Computed values

| crystal | symmetry | functional | remark | a-axis length [angstrom] | cell parameter along the c axis [angstrom] | measured |
|---|---|---|---|---|---|---|
| UCo2Ge2 | #139 | DFT (PBEsol) | doubtful | 3.967 | 9.613 | a = 4.01, c = 9.878 Å (LT, ThCr2Si2 type) |